Computed values

Calculations on a neutral Pd vacancy (Vac_Pd) (site 2 of 2) in Ti₄VPd₃ (space group P4/mmm) (calculated in a cell of 32 atoms) with PBEsol yield a density of states within about 0.4 eV of the Fermi level of 1.179 states/eV per atom and a spin polarisation near the Fermi level of 0.07 %.

Calculations on Zn₄Se₂STe (space group I4̄2m) with r2SCAN-L yield a calculated band gap of 1.7 eV.